Simulation summary

formula, symmetry, system, theory, remark, result
Pd1 Ti2 W1, No. 123, -, MACE-MPA-0 (machine-learned potential), -, bulk modulus 159 GPa
Ag2MgGeTe4, I-4, -, PET-MAD-S 1.6 (machine-learned potential), -, E_f -0.34 eV per atom
As2 Ba2 Ca2 O1, No. 139, -, SOGGA, without LO-TO splitting, highest optical phonon frequency at Γ 336 cm-1
Cs3 F1 H2, No. 71, -0.75% biaxial strain in the (001) plane, PBEsol, -, lowest zone-centre optic mode frequency (negative when imaginary) 38.02 cm-1; ε∞ (isotropic average) 3.007; isotropically averaged refractive index n(λ → ∞) 1.734
C2 Cr1 Mo1 Ta1 V1, No. 99, +2% uniaxial strain along [110], r2SCAN, -, D(E) averaged from about 0.2 eV below to about 0.2 eV above EF 0.499 states/eV per atom; elastic strain energy 7.650 meV/atom; longitudinal stress in uniaxial tension (+) or compression (−) 10.51 GPa
Co6 Ga1 In2 Sc3, No. 12, -, PET-OMat-S (machine-learned potential), -, cell volume per atom 14.5 Å^3/atom
Cs4RbCuO2Te, P4/mmm, +2.25% shear strain between [110] and [001], HSE06, without LO-TO splitting, highest optical phonon frequency at Γ 603 cm-1
CsSr2Nb3O10, P4/mmm, -, r2SCAN, -, calculated direct band gap 2.365 eV